Simulation summary

## Al<sub>7</sub>GaN<sub>8</sub> [Cm, #8], substitutional zirconium impurity at the aluminum site, ordered-alloy cell, site 4b, N coordination number 4, mean interatomic distance to these N atoms 1.89 Å
r2SCAN with HSE06 band edges results
remark: a further charge may be stable; this method missed its lab check
highest stable charge: 1 e
lowest stable charge: 0.00 e

## Ta(CH3C(CH2)(CH3)N)(N(CH3)2)3 adsorbed on Si-terminated TaSi2(10-12)
rev-vdW-DF2 results
remark: this method missed its lab check
formation energy (against Ta(s), CH4(g), NH3(g) and H2(g)): 5.51 eV

## gaseous benzotriazole
ωB97M-V without VV10//ωB97X-D3(BJ) results
dipole moment: 3.98 D
mean static electronic polarizability: 13.4 Å³

## one Nb atom on a perfect InSe monolayer without a substrate
rev-vdW-DF2 on r2SCAN+rVV10 geometries results
remark: not checked against measurements; a trap on the path costs more to leave; the highest hop lies on one face, not in the crossing
barrier to pass through the sheet from where it lands: 0.07 eV

## OH-terminated amorphous SiO<sub>2</sub> (4.1 OH nm⁻²), reaction Ru(acac)2(CO)2 → Ru(acac)2(CO)* + CO (Ru(acac)2(CO)2 = bis(acetylacetonato)dicarbonylruthenium) at a full inhibitor layer of acetic acid (bound by AcOH + OH* → C2H3O2* + H2O; 3.4 per nm²), 1.45 nm² supercell, gas pressure 10 Pa
transition-state theory on optB88-vdW//r2SCAN+rVV10 results
remark: not checked against measurements; an unconfirmed saddle; one patch of a glass that a learned potential made; the slab has a lower form; with estimated vibrations
log10 of the reverse rate constant in s⁻¹ (250 °C): 11.7
log10 of the reaction probability per collision (250 °C): -15.6

## gaseous Mo(O2CH), name: (formato)molybdenum
ωB97M-V//ωB97X-D3(BJ) results
remark: a ground state's spin is unsure
Mo 5s share of the extra electron's orbital in the relaxed anion: 66 %
Mo 4d share of the extra electron's orbital in the relaxed anion: 10 %
O 2p share of the extra electron's orbital in the relaxed anion: 6 %
share of the extra electron's orbital in the relaxed anion that lies outside the free atoms' occupied shells: 15 %
root-mean-square radius of the extra electron's orbital in the relaxed anion: 2.3 Å

## a-InGaZnO (In:Ga:Zn = 4:1:1), Ga atom (with a share of the trapped electrons; neighbours O at 1.81, 1.87 and 1.93 Å; nearest metal In at 2.90 Å; 1.49 Å from the defect) at an O vacancy (charge 0; the missing O was bonded to 3 In and 1 Ga; nearest metals Ga at 1.5 Å, In at 1.8 Å, In at 2.3 Å, In at 2.8 Å and In at 3.8 Å)
r²SCAN results
remark: a learned potential made the glass
gain of s electrons in the atom's sphere (relative to the same atom without the defect): 0.05

## the gas-phase reaction Hdmap → CH3N(CH3)CH2CHCH2 + H2O, Hdmap: 1-dimethylamino-2-propanol
optB88-vdW//PBE0-D3(BJ) results
remark: the same calculation in ωB97M-V missed its lab check on main-group barriers
activation enthalpy at 298 K (one step): 244.0 kJ/mol